CsAgScCl₅ (C2/c, no. 15) was studied in r²SCAN+rVV10 shifted to the HSE06 gap, where its refractive index at 589 nm in a direction 33° from the a axis equals 1.79, its refractive index at 589 nm at 48° to the c axis equals 1.84 and its index of refraction along b at a wavelength of 589 nm equals 1.85. Rb₄Au₆S₅ (P-62c, no. 190) was studied in r²SCAN+rVV10, where its elastic modulus c11 equals 34.9 GPa, its elastic modulus c12 equals 17.4 GPa, its elastic modulus c13 equals 17.4 GPa, its elastic modulus c33 equals 31.3 GPa and its elastic modulus c44 equals 9.0 GPa. YMnRuGe₂ (I-4m2, no. 119) was studied in r²SCAN, where its μ_Y equals -0.10 μ_B, its μ_Mn equals 3.26 μ_B, its μ_Ru equals -0.07 μ_B and its μ_Ge equals -0.06 μ_B. Within r²SCAN, TmAgSn (P6₃mc, no. 186) is found to have a bulk modulus of 81 GPa. La₂NiPt₃Zn₄ (P-4m2, no. 115) was studied in r²SCAN, where its mean atoms-in-molecules (AIM) charge on La equals 1.65 e, its mean atoms-in-molecules (AIM) charge on Ni equals -0.24 e, its mean atoms-in-molecules (AIM) charge on Pt equals -1.32 e and its mean atoms-in-molecules (AIM) charge on Zn equals 0.23 e. Within r²SCAN, Cr2Pd2C (R-3m) is found to have a density of states at the Fermi level of 0.72 per eV per atom. Pb₂CrO₄(TeO₃) (P2₁/c, no. 14) was studied in r²SCAN shifted to the HSE06 gap, where its direct absorption onset at α = 1 μm⁻¹ equals 3.32 eV, its calculated onset energy in excess of the band gap Eg equals 0.09 eV, its direct absorption onset at α = 10 μm⁻¹ equals 3.66 eV, its direct-transition absorption coefficient α(589 nm) equals 0.00 per μm and its ideal PCE at 0.5 μm absorber thickness (direct transitions only) equals 2.1 %. RbTlH₂Cl₄ (I422, no. 97) was studied in r²SCAN+rVV10 shifted to the HSE06 gap, where its zero-frequency electronic refractive index equals 1.79, its ε∞ equals 3.21, its RI at 589 nm equals 1.83, its birefringence in the long-wavelength limit equals 0.088, its optical birefringence at 589 nm equals 0.092 and its Abbe's number equals 30. Ti₂RhAu (P4/mmm, no. 123) was studied in r²SCAN, where its enthalpy of formation equals -0.58 eV/atom. RbNd(CO₃)₂ (C2/c, no. 15) was studied in r²SCAN shifted to the HSE06 gap, where its refractive index at 589 nm at 22° to the c axis equals 1.58, its index of refraction along b at a wavelength of 589 nm equals 1.69 and its refractive index at 589 nm in a direction 43° from the a axis equals 1.70. Within r²SCAN, Na₂BeB₂O₅ (C2/c, no. 15) is found to have a mean atoms-in-molecules (AIM) charge on Na of 0.89 e, a mean atoms-in-molecules (AIM) charge on Be of 1.76 e, a mean atoms-in-molecules (AIM) charge on B of 2.41 e and a mean atoms-in-molecules (AIM) charge on O of -1.67 e. Within r²SCAN, ScTaPt₄ (C2/m, no. 12) is found to have a density of states at the Fermi level of 0.54 per eV per atom. ScNb₂Co₉ (R-3m, no. 166) was studied in r²SCAN, where its Co–Co nearest-neighbor distance equals 2.37 Å, its shortest Sc–Co bond length equals 2.75 Å and its shortest Nb–Co bond length equals 2.76 Å. TiV₂B (Cmcm, no. 63) was studied in r²SCAN, where its n(Ti 3d) per atom summed over filled states equals 2.9, its barycentre of the filled part of the Ti 3d band referenced to the Fermi energy equals -1.30 eV, its n(V 3d) per atom summed over filled states equals 3.9, its barycentre of the filled part of the V 3d band referenced to the Fermi energy equals -1.43 eV, its n(B 2p) per atom summed over filled states equals 2.8 and its barycentre of the filled part of the B 2p band referenced to the Fermi energy equals -2.63 eV. SrPb5Br12 (C2/m) was studied in r²SCAN+rVV10, where its m*_DOS,h equals 3.0 mₑ, its effective density of states in the valence band at 300 K equals 1.3e+20 cm⁻³ and its splitting of the top two valence bands equals 0.05 eV. NaLaTeS (R-3m) was studied in r²SCAN+rVV10, where its calculated lowest direct energy gap with spin–orbit effects equals 2.81 eV. copper germanium telluride (Imm2, no. 44) was studied in r²SCAN+rVV10, where its optical absorption per unit volume of a small spherical particle in water between 400 and 700 nm equals 10 μm²/μm³ and its optical absorption per unit volume of a small spherical particle in water between 700 and 1350 nm equals 6.6 μm²/μm³. elpasolite CLLC was studied in HSE, where its calculated energy gap equals 6.32 eV. K3Tl3OsO8 (C2/m) was studied in r²SCAN, where its ΔE_hull equals 51 meV atom⁻¹, its cohesion energy equals 3.85 eV/atom, its calculated density equals 6.87 g/cc and its formation energy E_f calculated with spin–orbit coupling (SOC) equals -1.184 eV/atom. Within r²SCAN+U, K₂Na₄Co₂O₅ (P4₂/mnm, no. 136) is found to have an average Bader volume of K of 20.6 Å3, an average Bader volume of Na of 8.9 Å3, an average Bader volume of Co of 15.8 Å3 and an average Bader volume of O of 19.1 Å3. Within r²SCAN, ScZrAs₂ (I4₁/amd, no. 141) is found to have an optical absorption per unit volume of a small spherical particle in water between 400 and 700 nm of 12 μm²/μm³ and an optical absorption per unit volume of a small spherical particle in water between 700 and 1350 nm of 12 μm²/μm³. Within r²SCAN+rVV10, KNaAg2Se2 (P-3m1) is found to have a basal-plane hole effective mass of 0.30 mₑ and a hole effective mass along c of 4.0 mₑ. Nb₃V₂Ge₃ (P6₃/mcm, no. 193) was studied in r²SCAN, where its calculated energy gap equals 0.00 eV. Within r²SCAN+U+rVV10, CsK₂MnCl₅ (I4/mcm, no. 140) is found to have a K NQCC (absolute value) of 2.15 MHz, a highest nuclear quadrupole resonance frequency of potassium of 1.08 MHz, a Mn-site Vzz of -2.57 ×10²¹ V/m², a Mn quadrupolar asymmetry parameter ηQ of 0.00, a Mn NQCC (absolute value) of 20.5 MHz and a highest nuclear quadrupole resonance frequency of manganese of 6.15 MHz. Within r²SCAN+rVV10, TlSbO₃ (P-31c, no. 163) is found to have a ΔE_hull of 0.0 meV atom⁻¹, a cohesion energy of 4.17 eV/atom, a calculated density of 7.21 g/cc and a formation energy E_f calculated with spin–orbit coupling (SOC) of -1.389 eV/atom. Within r²SCAN+U shifted to the HSE06 gap, GeVF₄ (Pmn2₁, no. 31) is found to have a zero-frequency electronic refractive index of 1.69, an ε∞ of 2.87, a RI at 589 nm of 1.73, a birefringence in the long-wavelength limit of 0.026, an optical birefringence at 589 nm of 0.025 and an Abbe's number of 26. InUCl6 (R-3) was studied in HSE, where its calculated energy gap equals 2.36 eV. MgNi₂O₄ (Cmcm, no. 63) was studied in r²SCAN+U, where its shortest Ni–O bond length equals 1.88 Å and its shortest Mg–O bond length equals 2.02 Å. Within r²SCAN, Ba₂PdGe (Amm2, no. 38) is found to have a n(Ba 5p) per atom summed over filled states of 6.0, a barycentre of the filled part of the Ba 5p band referenced to the Fermi energy of -14.15 eV, a n(Pd 4d) per atom summed over filled states of 9.5, a barycentre of the filled part of the Pd 4d band referenced to the Fermi energy of -2.89 eV, a n(Ge 4s) per atom summed over filled states of 1.7 and a barycentre of the filled part of the Ge 4s band referenced to the Fermi energy of -8.01 eV. Within r²SCAN+rVV10, Na2SrNpTe4 (P2/m) is found to have a ΔE_hull of 49 meV atom⁻¹, a cohesion energy of 3.74 eV/atom, a calculated density of 5.51 g/cc and a formation energy E_f calculated with spin–orbit coupling (SOC) of -1.336 eV/atom. Within r²SCAN+rVV10, Pa₆CCl₁₅ (I4mm, no. 107) is found to have a density of states effective mass for electrons of 8.9 mₑ, an electron effective density of states (Nc) at 300 K of 6.7e+20 cm⁻³, a separation between the lowest conduction band and the next one of the same spin of 0.00 eV, an opposite-spin CB edge relative to the overall CB minimum of 0.17 eV, a m*_DOS,h of 16 mₑ and an effective density of states in the valence band at 300 K of 1.6e+21 cm⁻³. Within r²SCAN, KNaNdNbO₅ (P4/nmm, no. 129) is found to have a Pugh's ratio B/G of 2.06, a vl of 5.43 km/s, a transverse speed of sound of 2.95 km/s, an average speed of sound of 3.29 km/s, a T_Debye of 396 K and a minimal lattice thermal conductivity (k_min) of 1.0 W/(m K).